Calculated properties

Y2SiTe in I41/amd by r2SCAN+rVV10 => magnetic moment per atom 0.0 μB/atom